crystal; space group; system; functional; result
TaPdZn2(110) surface; P4/mmm, No. 123; 10.1 Å thin film; optB86b-vdW; DOS near EF (about ±0.2 eV) 0.603 states/eV per atom
Pd2Ni2AgIn5(11-20) surface; P3m1, No. 156; 4.4 Å thin film; optPBE-vdW; DOS near EF (about ±0.2 eV) 0.584 states/eV per atom
TiSnS3Se; Cm, No. 8; -; r²SCAN+D3(BJ); DOS near EF (about ±0.2 eV) 0.157 states/eV per atom
Hf3NbCN2(010) surface; Imm2, No. 44; 6.8 Å thin film; HSE06; DOS near EF (about ±0.2 eV) 0.252 states/eV per atom
Ba2As; Fm-3m, No. 225; -; vdW-DF3-opt2; "DOS near EF (about ±0.2 eV) 0.788 states/eV per atom; ⟨vF⟩ 3.537 10⁵ m/s"
Zr2NiZn3(10-10) surface; P6_3/mmc, No. 194; 13.2 Å thin film; r2SCAN; DOS near EF (about ±0.2 eV) 0.906 states/eV per atom
Pt2Ag3; I4/mmm; -; HISS; DOS near EF (about ±0.2 eV) 0.279 states/eV per atom
LiCu2Si(110) surface; Fm-3m, No. 225; 6.0 Å thin film; r2SCAN; DOS near EF (about ±0.2 eV) 0.401 states/eV per atom